Simulation summary

Formula; Symmetry; Case; Method; Unit cell dimension a [Å]; Cell length c [Å]; Crystal density [g/cc]; Mean nearest-neighbor separation [Å]; Shortest Al–X distance (X in the first shell) [Å]; Longest Al bond length in the first coordination shell [Å]
InAlN2; P3m1; +3% strain applied along the [0001] axis; PBEsol; 3.293; 16.74; 5.381; 1.995; 1.893; 1.991